According to HISS+SOC, Sn2GeTe3Se (Cm, no. 8) has a volume of 30 Å³ per atom.
According to r2SCAN+rVV10, Ni2PtFe (I-4m2, no. 119) has a net magnetization of 1.2 Bohr magnetons per atom.
According to optB88-vdW+U, GdPt2Si2 (P4/nmm) has a near-Fermi-level density of states (DOS, window half-width ≈ 0.4 eV) of 0.448 states/eV per atom, an electron spin polarization in an energy window around EF of -0.54 % and a highest spin moment of any atom of 6.907 μ_B.
At the r²SCAN level, the point defect Bi_{Ca} (site 1 of 3) in calcium metasilicate-walstromite (1 in 6) shows a total spin magnetic moment of the cell of 1 μ_B and a highest spin moment of any atom of 0.243 μ_B.
According to r2SCAN+rVV10, the (101) surface plane of YTOS (Y2Ti2O5S2) (I4/mmm, no. 139) (3.7 Å film) has a surface energy σ of 0.9 J/m2.
According to MS-PBEl, Ba2Rh (P42/mnm) (remark: doubtful: it includes the strain energy of another functional's geometry) has an enthalpy of formation of -0.1 eV per atom.
At the r²SCAN level, the point defect Tl_{Al} (site 2 of 3) in Al4Pt3MnY2 (C222, no. 21) (1 in 12) shows a near-Fermi-level density of states (DOS, window half-width ≈ 0.4 eV) of 0.568 states/eV per atom, an electron spin polarization in an energy window around EF of -3.47 %, a total spin magnetic moment of the cell of 10.09 μ_B and a highest spin moment of any atom of 3.762 μ_B.
At the r2SCAN+SOC level, the (111) surface plane of fluorite-type radium fluoride (11.0 Å film) shows a CBM depth below vacuum of 1.0 eV.
According to HSEsol, the (100) surface plane of lithium zirconate (Li2ZrO3) (Cmmm, no. 65) (8.4 Å film) has an ionization potential (IP) of 6.7 eV.
According to r²SCAN, SnSi3 (P-4m2) has a unit-cell parameter a of 4.032 Å and a cell parameter along the c axis of 5.753 Å.
According to r2SCAN+SOC, the (001) surface plane of NbTaGe (Pnma, no. 62) (4.2 Å film) has a work function φ of 4.5 eV.
According to PBEsol, the point defect Hf_{Cd} in chalcopyrite cadmium silicon arsenide (I-42d, no. 122) (1 in 10) has a total spin magnetic moment of the cell of 1.926 μ_B and a highest spin moment of any atom of 0.576 μ_B.
At the rev-vdW-DF2 level, a Sn substitutional on Re in ReSTe (F-43m, #216) (1 in every 16 substituted) (remark: doubtful: the moment doesn't fit the electron count, so bands are partly filled on this k-mesh) shows a total spin magnetic moment of the cell of 1.749 μ_B and a highest spin moment of any atom of 0.441 μ_B.
According to optPBE-vdW, the (001) surface plane of InAuTe2 (I-42m, no. 121) (6.9 Å film) (remark: doubtful: it includes the strain energy of another functional's geometry) has a surface energy σ of 0.2 J/m2.
According to LDA, RhIrMnTa (I-4m2, no. 119) has a near-Fermi-level density of states (DOS, window half-width ≈ 0.4 eV) of 0.895 states/eV per atom and a highest spin moment of any atom of 2.304 μ_B.
At the PET-MAD-S 1.6+D3(BJ) (machine-learned potential) level, Ba4TeSeH4 (Cmmm, no. 65) shows an enthalpy of formation of -1.3 eV per atom.
At the HSEsol level, the point defect v_{Sn}[0] (site 3 of 5) in Sn5Ni5Zr4Sc (R3m, no. 160) (45-atom cell) (remark: doubtful: the average over energy may be far from the value at the Fermi level itself, and can even change the other way) shows a near-Fermi-level density of states (DOS, window half-width ≈ 0.4 eV) of 0.260 states/eV per atom.
At the r²SCAN level, the point defect Mg_{Ag} in orthorhombic AgCNS (Pnnm, no. 58) (1 in 8) shows a unit-cell parameter a of 7.087 Å, a cell parameter along the b axis of 11.17 Å, a cell parameter along the c axis of 4.066 Å, a mean shortest interatomic distance from the doping site of 2.031 Å and an atomic volume change ΔΩ/Ω0 of -0.733 %.
At the r²SCAN level, Br substituting for Se in a sheet of Pd2Te2SeS (1 in 4) (remark: doubtful: it includes the strain energy of another functional's geometry) shows a substitutional energy of 0.0 eV.
At the r2SCAN+D3(BJ) level, the point defect v_{Ti}[0] (next to 6 Al and 6 Ti) in AlTi2 (P-62m, no. 189) (36-atom cell) shows a near-Fermi-level density of states (DOS, window half-width ≈ 0.4 eV) of 0.841 states/eV per atom.
At the PET-OMat-S (machine-learned potential) level, the point defect As_{Al}[0] (site 4 of 4) in Al6AsSb5 (Pmm2, no. 25) (48-atom cell, from the pure elements) shows an energy of formation of 1.3 eV.
At the WC level, Sn5GeSe12 (C2, no. 5) (remark: doubtful: it includes the strain energy of another functional's geometry) shows an enthalpy of formation of -0.2 eV per atom.
At the HSE06 level, the point defect Mo_{Hf} in Ti5HfC3 (C2/m, no. 12) (1 in 4) shows a near-Fermi-level density of states (DOS, window half-width ≈ 0.4 eV) of 0.420 states/eV per atom.
At the HISS level, a (100) film of Zr2Ge (about 10 Å thick, with Ti for the outermost Zr) (remark: doubtful) shows a work function φ of 3.8 eV.